transition-state theory on optB88-vdW//r²SCAN+rVV10 (no better than guessing on published processes) run on bare Mo(110) versus amorphous Si2N2O with 1.7 NH2, 3.4 OH and 3.4 NH per nm², initial uptake of MoF6 with no inhibitor, precursor supplied at 10 Pa (remark: r2SCAN+rVV10 missed its lab check on sticking probabilities; first steps on ideal surfaces, not a film's selectivity; one patch of a glass that a learned potential made; the slab has a lower form; this approach missed its lab check on selectivity; uptake on Mo(110) may be too high) finished: lg of the substrate-to-substrate uptake rate ratio, Mo(110) divided by Si2N2O, T = 250 °C = 1.7, lg of the substrate-to-substrate uptake rate ratio, Mo(110) divided by Si2N2O, T = 400 °C = 2.5, lg of the substrate-to-substrate uptake rate ratio, Mo(110) divided by Si2N2O, T = 550 °C = 3.0